First-principles data

- WTaAl₄ (Imma, orthorhombic): MACE-MPA-0 (machine-learned potential) formation energy per atom -0.11 eV atom⁻¹